DFT results

| crystal | space group | case | functional | remark | result |
|---|---|---|---|---|---|
| Cr4MnFe2 | I4/mmm, No. 139 | - | r2SCAN | - | shear modulus 85 GPa; Young's modulus 197 GPa |
| Mg3Rh2H12 | P-3, No. 147 | - | r2SCAN | the crystal is unstable | energy to give off H2 0.07 eV per molecule |
| LiCdBi (10-10) surface | P63mc, No. 186 | - | r²SCAN+D4 | - | ionization energy 3.82 eV |
| ThMn2Al2 | I4/mmm, No. 139 | - | r2SCAN | - | net magnetic moment 0.00 μB/atom |
| LuCuO3 | Pnma | (130) surface | r²SCAN+U | may be polar | surface energy 1.38 J/m2 |
| MgAuAs | Pnma | - | r²SCAN+rVV10 | - | density 8.64 g/cm³; energy above competing phases 140 meV/atom; cohesive energy 3.23 eV/atom; states at Fermi level 0.02 per eV per atom |
| LiMgZnCoMn2O8 | P212121 | - | r²SCAN+U | - | volume 9.8 Å³/atom |
| wurtzite LiBr | - | - | r2SCAN | - | net magnetic moment 0.00 μB/atom |
| YInW2N6 | C2/c, No. 15 | - | r2SCAN | - | density 7.09 g/cm³; energy above competing phases 102 meV/atom; cohesive energy 5.79 eV/atom |
| Fe3Rh4 (11-2) surface | C2/m, No. 12 | - | r2SCAN | - | surface energy 2.19 J/m2 |
| Zn2Ga3Ge5 | P2/c | - | r2SCAN | - | volume 19.7 Å³/atom |
| Ti9N | P-3m1, No. 164 | - | r2SCAN | - | density 4.65 g/cm³; energy above competing phases 58 meV/atom; cohesive energy 5.07 eV/atom; states at Fermi level 1.00 per eV per atom |
| Mg4In2O6(O2) | P-1 | - | r2SCAN | - | volume 11.6 Å³/atom |
| AlSi2Bi | P1, No. 1 | - | r²SCAN+rVV10 | - | theoretical band gap 0.00 eV |
| Ti3W2B4C3 | P-6m2, No. 187 | - | r2SCAN | - | shear modulus 242.7 GPa; Young's modulus 571 GPa |
| GeSi2O2 | C2, No. 5 | - | r2SCAN | - | volume 17.2 Å³/atom |